Computed values

formula  space group  system  experiment  method  remark  result
MoSi  P213  -  -  SevenNet-0 (machine-learned potential)  -  formation energy per atom -0.6 eV per atom
Ag2ZnO4  I41/amd  neutral silver-on-zinc antisite defect, supercell size: 28 atoms  -  PBEsol  -  total magnetic moment per cell 0.958 μ_B; largest local magnetic moment (spin contribution) 0.201 μ_B
Sb4SeTe5  -  sheet  -  PBEsol+D3(BJ)  -  EA 4.4 eV
zinc-blende MgSe  -  (110) surface, 16.8 Å slab  bulk MgSe (zinc blende, F-43m): band gap 4.05 eV (300 K)  HSE06@PBE  -  calculated E_g^dir 3.659 eV
Pt3S2Se4  P-3m1  neutral sulfur-on-selenium antisite defect (site 2 of 2), relative to the pure elements, supercell of 36 atoms  -  PET-OMat-S (machine-learned potential)  doubtful: it includes the strain energy of another functional's geometry  formation enthalpy 0.0 eV
Au2O3  Fdd2  (010) surface, 12.8 Å slab  -  PBE+D4  -  EA 6.2 eV
YSc3AlN5  Cm  scandium-site manganese (site 3 of 3), 1-in-9 replacement  -  LDA  doubtful: the moment doesn't fit the electron count, so bands are partly filled on this k-mesh  calculated ε(lowest unoccupied) − ε(highest occupied) 0.000 eV
Zr4AlPb  P-6m2  (11-20) surface, 10.0 Å slab  -  PBEsol  -  γ_surf 1.5 J/m^2
W2GeSi3  Amm2  (010) surface, 4.6 Å slab  -  PBE  -  WF 4.6 eV
In2PAs  R3m  (11-20) surface, 6.3 Å slab  -  r2SCAN  -  γ_surf 0.7 J/m^2
CuO  P42/mmc  -  -  r2SCAN+D3(BJ)  -  DOS near E_F (about ±0.2 eV) 0.547 states/eV per atom; average Fermi velocity 2.997 10⁵ m/s
CdZrO3  R32  -  -  PBEsol  -  static dielectric constant 22